an unsupported (111) nanosheet of 5 cation layers taken from the cubic P-43m polymorph of HfO2 (2 F in place of one O, substitution density 2 per 44 Å² on each surface) was studied in PBEsol on r²SCAN+rVV10 geometries (remark: not checked against measurements), where its E(parent bulk) − E(monoclinic P21/c bulk) equals 155.8 meV per cation.

a freestanding (110)-oriented tetragonal ZrO2 (P42/nmc) thin film with a thickness of 6 cation layers (1 adsorbed HCl per face per 26 Å² surface unit cell, indices based on a 3.6 × 3.6 × 5.2 Å unit cell) was studied in r²SCAN+rVV10 (remark: not checked against measurements), where its E(parent bulk) − E(monoclinic P21/c bulk) equals 60.9 meV per cation.